amorphous 10:1:1 indium-gallium-zinc oxide, In atom (bonded to 6 O; 3.15 Å from the defect) at interstitial H (charge -1; as H on metal; nearest metals In at 1.9 Å, In at 2.2 Å, In at 2.6 Å, In at 3.2 Å and In at 3.3 Å)
functional: DFT-r2SCAN
remark: such values missed their lab check, which had only other elements; a learned potential made the glass; usually not the lowest form at this charge
quadrupole coupling constant C_Q of ¹¹⁵In: 100 MHz
η (EFG): 0.74

amorphous Al2O3 with 7.2×10¹⁴ OH/cm², reaction SiMe2(C2H4CF3)(NMe2) → SiMe2(C2H4CF3)* + NMe2* (SiMe2(C2H4CF3)(NMe2) = (dimethylamino)dimethyl(3,3,3-trifluoropropyl)silane), supercell area of 1.11 nm²
functional: ωB97M-V//r2SCAN+rVV10
remark: not checked against measurements; one patch of a glass that a learned potential made; other bonds change too; the slab has a lower form
adsorbed-product state energy with respect to the isolated reactants: -0.10 eV

amorphous HfO2 with 6.7×10¹⁴ OH/cm², reaction O-[C3H9Si]* + Hf(OtBu)4 → O-Hf(OtBu)3* + [C3H9Si]OtBu (Hf(OtBu)4 = tetrakis(tert-butoxo)hafnium) at a full inhibitor layer of (dimethylamino)trimethylsilane (bound by SiMe3(NMe2) + H* → SiC3H9* + C2H7N; 2.5 per nm²), less one molecule per cell,, at a gas pressure of 10 Pa, in a 1.19 nm² simulation cell
functional: transition-state theory on optB88-vdW//r2SCAN+rVV10
remark: not checked against measurements; an unconfirmed saddle; crowded by its periodic images; one patch of a glass that a learned potential made; the separated products may be too high; with estimated vibrations
base-10 logarithm of the per-site net rate in s⁻¹ at 150 °C, assuming no competing reactions: -14.5
base-10 logarithm of the per-site net rate in s⁻¹ at 250 °C, assuming no competing reactions: -11.7
base-10 logarithm of the per-site net rate in s⁻¹ at 350 °C, assuming no competing reactions: -11.1

hexagonal MgB2
functional: RPBE
remark: not checked against measurements
product of bulk resistivity and electron mean free path for current along a, with constant mean free path: 8.64 ×10⁻¹⁶ Ω m²
ρ₀λ product along c (constant mean free path approximation): 11.1 ×10⁻¹⁶ Ω m²
direction-averaged ρ₀λ product (constant mean free path approximation): 9.34 ×10⁻¹⁶ Ω m²